Computed values

We ran HSEsol on the (10-10) surface of Mn6Ge2P (space group P-62m) (16.4 Å film) and found that its WF is 4.33 eV.
We ran HSE12s on the (11-20) surface of HfV3C4 (space group R-3m) (7.5 Å film) and found that its WF is 3.89 eV.